compound, space group, system, method, remark, result, expt.
Ba3NF3, Pm-3m, -, r²SCAN, -, calculated density 4.785 g cm⁻³; mean nearest-neighbor separation 2.757 Å; cell length a 5.513 Å; average of the 6 shortest interatomic distances from the Ba site 2.757 Å, -
InMo₃, "P4/mmm, No. 123", fixed Ta₃In cell, vdW-DF3-opt1, -, calculated VBM–CBM gap 0.00 eV, -
Al₄AsInSb₄, "Cm, No. 8", -, PBEsol, -, directionally averaged hole effective mass (harmonic mean) 0.156 mₑ; Voigt–Reuss–Hill shear modulus 28.54 GPa; modulus of elasticity (Hill average) 72.81 GPa; ν_H 0.275; Vickers hardness (empirical model) 4.310 GPa, -
CSiSn, "Imm2, No. 44", +1.2% (001) biaxial strain, r²SCAN, -, wavenumber of the lowest-lying optical phonon at the Brillouin zone centre (negative if imaginary) 92.86 cm⁻¹, -
Gd₂LaPb₉, "P3̄m1, No. 164", -, PBEsol, -, DOS within ~0.4 eV of E_F 1.042 states/eV per atom; spin polarization near the Fermi level -43.80 %; highest Γ-point phonon frequency of the simulation cell 122.2 cm⁻¹; maximum local spin moment 6.912 Bohr magnetons; ΔH_mix relative to GdPb₃ (Pm3̄m) and LaPb₃ (Pm3̄m) 0.165 meV atom⁻¹, -
GdPd2In, Fm-3m, "+2% biaxial strain in the (001) plane, other dimensions held", PBEsol, -, wavenumber of the lowest-lying optical phonon at the Brillouin zone centre (negative if imaginary) 58.32 cm⁻¹, -
NaLi3H4Se4, C2, -, HSEsol, -, calculated VBM–CBM gap 3.72 eV, -
HfSn2S4Se2, P-3m1, -, HSE06+D3(BJ), -, cell volume per atom 22.5 A^3/atom, -
C₆Si₅Sn, "P1, No. 1", -, PBEsol, doubtful: the gap is so narrow that the bands may be crossed or inverted, calculated VBM–CBM gap 0.14 eV, -
SSe₃TiZr, "P3m1, No. 156", -, r²SCAN+D3(BJ), -, wavenumber of the lowest-lying optical phonon at the Brillouin zone centre (negative if imaginary) 21.59 cm⁻¹, -
TaNb3BC3, Cm, -, PET-OMat-S (machine-learned potential), -, Voigt–Reuss–Hill shear modulus 115.7 GPa; modulus of elasticity (Hill average) 303.8 GPa; highest Γ-point phonon frequency of the simulation cell 621.1 cm⁻¹; ν_H 0.313; longitudinal wave speed c_L in a polycrystal 6.712 km/s; v_t (polycrystal) 3.501 km/s, -
IrNaTe₂, "P3̄m1, No. 164", -, HSE06, -, E_f -0.68 eV/atom, -
CdO₃Zn₂, "Cmc2₁, No. 36", -, PET-MAD-S 1.6 (machine-learned potential), -, lattice thermal conductivity (κ_xx + κ_yy + κ_zz)/3 at 300 K 10.71 W/m·K; orientation-averaged phonon thermal conductivity at 300 K for isotopically pure material 11.27 W/m·K, -
rhombohedral BaTiO3, R3m, +0.75% uniaxial strain along [11-20], r²SCAN, -, total (electronic + ionic) dielectric constant 44.9, "unstrained BaTiO3 (trigonal perovskite, R3m): static permittivity = 500 (173 to 203 K, approximate, below 100 MHz)"
Pd₃Pt, "R3̄m, No. 166", -, HSE06, -, calculated VBM–CBM gap 0.00 eV, -
C₂N₃Nb₄W, "P6̄m2, No. 187", -, HSEsol, -, cell volume per atom 10.5 A^3/atom, -
MoNi, "P4/nmm, No. 129", -, r²SCAN, -, cell volume per atom 13.1 A^3/atom, -
CdILiTe, "R3m, No. 160", -, PBEsol, -, bulk modulus B 24 GPa, -
MgS₄Zn₃, "P4̄m2, No. 115", fixed CdZn₃S₄ cell, PBEsol, -, total (electronic + ionic) dielectric constant 8.7, -
TiWPt6, P-6m2, -, PBEsol, -, room-temperature resistivity 38.6 μΩ cm, -
As₃B₄P, "Cm, No. 8", -, r²SCAN, -, highest Γ-point phonon frequency of the simulation cell 745.1 cm⁻¹; ΔH_mix relative to BP (P63mc) and BAs (P63mc) 12.52 meV atom⁻¹, -
SrPbF4, R-3m, -, PBEsol, -, calculated VBM–CBM gap 4.48 eV, -
AlGaPt₂, "I4/mmm, No. 139", -, MS2, doubtful: it includes the strain energy of another functional's geometry, E_f -0.73 eV/atom, -
MoS₈TiV₂, "Pmm2, No. 25", -, r²SCAN+D3(BJ), -, wavenumber of the lowest-lying optical phonon at the Brillouin zone centre (negative if imaginary) 31.04 cm⁻¹, -
MnPd₅, "P6̄2m, No. 189", "[11̄00], [112̄0] shear strain component = +4.5%", PBEsol, not the ground state; doubtful: the differences between the cells may be largely numerical noise or rounding; without LO-TO splitting, highest-frequency Γ mode without LO–TO splitting 225 cm⁻¹, -
BaSr2NiO4, C2/c, -, revM11, -, maximum local spin moment 1.532 Bohr magnetons, -
Cl₂Cs₂F₄Ti, "C2/m, No. 12", -, PBEsol, -, cell length a 11.25 Å; cell length b 6.852 Å; c 7.154 Å; calculated density 3.216 g cm⁻³; mean nearest-neighbor separation 2.247 Å; lattice angle β of the conventional cell 120.4 deg, -
BiGa₂Sb₅Sn₂Zn₂, "C2, No. 5", -, PET-OMat-S (machine-learned potential), -, bulk modulus B 40 GPa, -
AlCs₂F₆Rb, "Fm3̄m, No. 225", -, PBEsol, -, total (electronic + ionic) dielectric constant 8.5, -
BrCs₂IO₈, "I4̄m2, No. 119", +1.5% (001) biaxial strain, r²SCAN, -, cell volume per atom 21.6 A^3/atom, -
AgAuLa₂, "R3m, No. 160", -, r²SCAN, -, calculated density 7.872 g cm⁻³; mean nearest-neighbor separation 3.129 Å; cell length a 4.263 Å; c 23.43 Å; average of the 6 shortest interatomic distances from the Ag site 3.156 Å, -
In₇Pt₄Sn, "P4̄3m, No. 215", -, PET-OMAD-S (machine-learned potential), -, v_t (polycrystal) 1.566 km/s; Debye temperature (elastic) 188.8 K, -